crystal, space group, system, method, surface energy [J/m^2]
Ca2AsI(11-20) surface, No. 166, 4.3-Å-thick slab, r2SCAN+rVV10, 0.73